Computed values

[SCAN] LaBiFe₂O₆ (space group R32): magnetization M = 0.88 μB/atom
[HSE06@PBE] HfZr3O8 (space group C2/m), at 16 GPa: calculated direct band gap = 5.790 eV